Simulation summary

| formula | space group | theory | remark | mixing enthalpy with respect to Cmc21 Si2N2O and Cmc21 Ge2N2O [meV/atom] |
|---|---|---|---|---|
| SiGeN2O | P2_1, monoclinic | HSE06 hybrid DFT | doubtful: it includes the strain energy of another functional's geometry | 2.560 |
| SiGe3N4O2 | P1, triclinic | DFT (PBE) | - | 2.300 |
| Si3GeN4O2 | P1, triclinic | PBE+D3 | doubtful: it includes the strain energy of another functional's geometry | 2.842 |